Compound & Case & Method & Remark & Result \\
\hline
Si at the symmetric Σ5 (310)[001] tilt GB in Mo (bcc) & dopant on Mo site, 6.37 dopant atoms/nm² & LAK + Landauer transport & the same calculation in r2SCAN missed its lab check on pure metals' clean boundaries; the solute changed the boundary's structure & ΔRA relative to the clean boundary 0.57 fΩ m²; RA product 1.27 fΩ m²; electron reflection coefficient R (mean) 60.1 %; area-normalized Landauer conductance 0.4723 ×10¹⁵ S/m² \\
Sn solute at the (10-12)[1-210] STGB in hcp Ru & dopant on Ru site, 1.46 dopant atoms/nm² & LAK + Landauer transport & the same calculation in r2SCAN missed its lab check on pure metals' clean boundaries; may not be converged & ΔRA relative to the clean boundary 0.061 fΩ m²; RA product 0.611 fΩ m²; electron reflection coefficient R (mean) 51.6 %; area-normalized Landauer conductance 0.8451 ×10¹⁵ S/m² \\
Mn segregated at the fcc Cu Σ5 (210)[001] symmetric tilt GB & dopant on Cu site, 7.0 dopant atoms/nm² & r2SCAN + Landauer transport & this method missed its lab check on pure metals' clean boundaries; what a magnetic solute adds depends strongly on the functional; may not be converged & ΔRA relative to the clean boundary 0.158 fΩ m²; RA product 0.300 fΩ m²; electron reflection coefficient R (mean) 25.7 %; area-normalized Landauer conductance 0.8590 ×10¹⁵ S/m² \\
interstitial C at an asymmetric Σ75 (3 -4 0)/(2 -11 10) GB in fcc Ir, 52.2° & site ranked 3 of 160 by stability with a machine-learned interatomic potential (1 = most stable), 0.9 solute atoms/nm² & PBEsol + Landauer transport & the same calculation in r2SCAN missed its lab check on pure metals' clean boundaries & ΔRA relative to the clean boundary 0.002 fΩ m²; RA product 0.574 fΩ m²; mean electron reflection probability for incidence from the (3 -4 0) grain 54.3 %; mean electron reflection probability for incidence from the (2 -11 10) grain 53.7 %; area-normalized Landauer conductance 0.9402 ×10¹⁵ S/m² \\
Al segregated to the Σ11 (113)[1-10] symmetric tilt GB in face-centred cubic Rh & dopant on Rh site, 2.78 dopant atoms/nm² & PBEsol + Landauer transport & the same calculation in r2SCAN missed its lab check on pure metals' clean boundaries; may not be converged & ΔRA relative to the clean boundary 0.137 fΩ m²; RA product 0.338 fΩ m²; electron reflection coefficient R (mean) 44.2 %; area-normalized Landauer conductance 1.307 ×10¹⁵ S/m² \\
CsCl-type NiAl Σ3 (112)[1-10] symmetric tilt boundary with Ti replacing Ni & 1.24 solute atoms/nm² & PBEsol + Landauer transport & the same calculation in r2SCAN missed its lab check on pure metals' clean boundaries; may not be converged & ΔRA relative to the clean boundary 0.338 fΩ m²; RA product 0.619 fΩ m²; electron reflection coefficient R (mean) 39.4 %; area-normalized Landauer conductance 0.6364 ×10¹⁵ S/m² \\
ruthenium on the Si sublattice at the Σ11 (113)[1-10] symmetric tilt grain boundary in fluorite CoSi2 & 2.13 solute atoms/nm² & r2SCAN + Landauer transport & this method missed its lab check on pure metals' clean boundaries; may not be converged & ΔRA relative to the clean boundary -0.030 fΩ m²; RA product 1.96 fΩ m²; electron reflection coefficient R (mean) 61.1 %; area-normalized Landauer conductance 0.3118 ×10¹⁵ S/m² \\
Rh substituting for Al at the asymmetric 52.2° grain boundary (3 -4 0)/(2 -11 10) (Σ75) in CsCl-type RhAl & lowest arrangement found, 1.5 antisite atoms per nm² & PBEsol + Landauer transport & the same calculation in r2SCAN missed its lab check on pure metals' clean boundaries; includes any change in the boundary's own structure & ΔRA relative to the clean boundary -0.89 fΩ m² \\
W substituting for Al at the Σ3 (112)[1-10] symmetric tilt grain boundary in CsCl-type RuAl & 2.29 solute atoms per nm² & PBEsol + Landauer transport & the same calculation in r2SCAN missed its lab check on pure metals' clean boundaries; may not be converged & ΔRA relative to the clean boundary 0.155 fΩ m²; RA product 0.777 fΩ m²; electron reflection coefficient R (mean) 51.5 %; area-normalized Landauer conductance 0.6629 ×10¹⁵ S/m² \\
O at the asymmetric 60° grain boundary (-9 3 4)/(-5 -1 20) in C11b MoSi2 & lowest-energy configuration from the search, coverage 3.32 nm⁻² & LAK + Landauer transport & the same calculation in r2SCAN missed its lab check on pure metals' clean boundaries; the solute changed the boundary's structure; a lower structure may exist; sensitive to the cell, as the crystal has few channels; may not be converged & ΔRA relative to the clean boundary 9.9 fΩ m²; RA product 36.1 fΩ m²; mean electron reflection probability for incidence from the (-9 3 4) grain 78.9 %; mean electron reflection probability for incidence from the (-5 -1 20) grain 81.6 %; area-normalized Landauer conductance 0.02224 ×10¹⁵ S/m² \\